Calculated properties

| Crystal | System | Method | Remark | Result |
|---|---|---|---|---|
| gaseous ZrCl2 | name: zirconium dichloride | r²SCAN-D4//ωB97X-D3(BJ) | the singlet is spin-contaminated, so the true gap is probably about twice this | ΔE_elec(singlet − triplet) 0.17 eV |
| gaseous RhOCl | name: chlorooxorhodium | r²SCAN-D4//ωB97X-D3(BJ) | the singlet is spin-contaminated, so the true gap is probably about twice this | ΔE_elec(singlet − triplet) 0.19 eV |
| gaseous NbS2⁻ | triplet, anion of: niobium disulfide | B2GP-PLYP-D3(BJ)//ωB97X-D3(BJ) | the singlet is spin-contaminated, so the true gap is probably about twice this | ΔE_elec(singlet − triplet) 0.09 eV |
| gaseous ReO2⁻ | triplet, anion of: rhenium dioxide | ωB97M-V//ωB97X-D3(BJ) | the singlet is spin-contaminated, so the true gap is probably about twice this | ΔE_elec(singlet − triplet) 0.33 eV |
| gaseous MoCl4 | name: molybdenum tetrachloride | r²SCAN-D4//ωB97X-D3(BJ) | the singlet is spin-contaminated, so the true gap is probably about twice this | ΔE_elec(singlet − triplet) 0.41 eV |
| gaseous WO(OMe)⁺ | triplet, cation of: methoxooxotungsten | PBE0-D3(BJ)//ωB97X-D3(BJ) | the singlet is spin-contaminated, so the true gap may differ much; a ground state's spin is unsure | ΔE_elec(singlet − triplet) 0.17 eV |
| gaseous TiCpBr2⁻ | triplet, anion of: dibromo(cyclopentadienyl)titanium | PBE0-D3(BJ)//ωB97X-D3(BJ) | the singlet is spin-contaminated, so the true gap is probably about twice this | ΔE_elec(singlet − triplet) 0.31 eV |
| gaseous VOCl2⁻ | triplet, anion of: dichlorooxovanadium | PBE0-D3(BJ)//ωB97X-D3(BJ) | the singlet is spin-contaminated, so the true gap is probably about twice this | ΔE_elec(singlet − triplet) 0.33 eV |
| gaseous Ir(C5Me5) | name: (pentamethylcyclopentadienyl)iridium | PBE0-D3(BJ)//ωB97X-D3(BJ) | a ground state's spin is unsure | ΔE_elec(singlet − triplet) 0.12 eV |
| gaseous MoI4 | name: molybdenum tetraiodide | B2GP-PLYP-D3(BJ)//ωB97X-D3(BJ) | the singlet is spin-contaminated, so the true gap is probably about twice this | ΔE_elec(singlet − triplet) 0.30 eV |
| gaseous RhMeF2 | name: difluoro(methyl)rhodium | r²SCAN-D4//ωB97X-D3(BJ) | the singlet is spin-contaminated, so the true gap is probably about twice this | ΔE_elec(singlet − triplet) 0.36 eV |
| gaseous ReOF2⁺ | triplet, cation of: difluorooxorhenium | r²SCAN-D4//ωB97X-D3(BJ) | the singlet is spin-contaminated, so the true gap may differ much; a ground state's spin is unsure | ΔE_elec(singlet − triplet) 0.03 eV |
| gaseous WF4(NH2)⁻ | triplet, anion of: amidotetrafluorotungsten | r²SCAN-D4//ωB97X-D3(BJ) | the singlet is spin-contaminated, so the true gap is probably about twice this | ΔE_elec(singlet − triplet) 0.28 eV |
| gaseous CuI2⁺ | triplet, cation of: copper diiodide | B2GP-PLYP-D3(BJ)//ωB97X-D3(BJ) | the singlet is spin-contaminated, so the true gap is probably about twice this; a ground state's spin is unsure | ΔE_elec(singlet − triplet) 0.01 eV |
| gaseous IrO2H2⁻ | triplet, anion of: dihydridodioxoiridium | r²SCAN-D4//ωB97X-D3(BJ) | a ground state's spin is unsure | ΔE_elec(singlet − triplet) 0.17 eV |
| gaseous MoCp(allyl) | name: (allyl)(cyclopentadienyl)molybdenum | B2GP-PLYP-D3(BJ)//ωB97X-D3(BJ) | a ground state's spin is unsure | ΔE_elec(singlet − triplet) -0.10 eV |
| gaseous NbO(OH) | name: hydroxooxoniobium | PBE0-D3(BJ)//ωB97X-D3(BJ) | the singlet is spin-contaminated, so the true gap is probably about twice this | ΔE_elec(singlet − triplet) 0.24 eV |
| gaseous NiCl⁻ | triplet, anion of: nickel monochloride | PBE0-D3(BJ)//ωB97X-D3(BJ) | the singlet is spin-contaminated, so the true gap is probably about twice this; a ground state's spin is unsure | ΔE_elec(singlet − triplet) 0.15 eV |
| gaseous PtI2 | name: platinum diiodide | r²SCAN-D4//ωB97X-D3(BJ) | the singlet is spin-contaminated, so the true gap is probably about twice this | ΔE_elec(singlet − triplet) 0.19 eV |
| gaseous Si(NSi2H6)⁻ | triplet, anion of: (disilylamido)silicon | r²SCAN-D4//ωB97X-D3(BJ) | the singlet is spin-contaminated, so the true gap is probably about twice this | ΔE_elec(singlet − triplet) 0.15 eV |
| gaseous CoF(CO)3 | name: tricarbonylfluorocobalt | r²SCAN-D4//ωB97X-D3(BJ) | a ground state's spin is unsure | ΔE_elec(singlet − triplet) 0.31 eV |
| gaseous FeI2(CO)3 | name: tricarbonyldiiodoiron | B2GP-PLYP-D3(BJ)//ωB97X-D3(BJ) | a ground state's spin is unsure | ΔE_elec(singlet − triplet) -0.18 eV; electronic energy of the quintet relative to the triplet 0.30 eV |
| gaseous WOI⁻ | triplet, anion of: iodooxotungsten | B2GP-PLYP-D3(BJ)//ωB97X-D3(BJ) | the singlet is spin-contaminated, so the true gap is probably about twice this; a ground state's spin is unsure | ΔE_elec(singlet − triplet) 0.27 eV |
| gaseous OsH3⁺ | triplet, cation of: osmium trihydride | B2GP-PLYP-D3(BJ)//ωB97X-D3(BJ) | the singlet is spin-contaminated, so the true gap is probably about twice this | ΔE_elec(singlet − triplet) 0.36 eV |